DFT (r2SCAN) gives ZnIr3Rh4 [C2/m] a mean atomic volume of 13.8 Å^3/atom. r2SCAN+rVV10 gives Tl3La2DySe6 [C2/m] a mean atomic volume of 30.6 Å^3/atom. DFT (r2SCAN) predicts that Y5GaS5 [C2/m] has a mean atomic volume of 24.2 Å^3/atom. DFT (r2SCAN) predicts that AuRu3Y4 [P4/mmm] has a mean atomic volume of 20.3 Å^3/atom. DFT (r2SCAN) gives InPd14Mn [P4/mmm] a mean atomic volume of 15.2 Å^3/atom. DFT (r2SCAN) gives PaLi7O6 [P1] a mean atomic volume of 10.1 Å^3/atom. DFT (r2SCAN) predicts that Ta8Sr24O43 [P1] has a mean atomic volume of 15.9 Å^3/atom. r2SCAN+U gives TiFe2Li2O5 [P1] a mean atomic volume of 9.2 Å^3/atom.